DFT results

We ran r²SCAN on TmPt2Si2 [I4/mmm] and found that its average Pt 4f7/2 screening shift is 0.59 eV.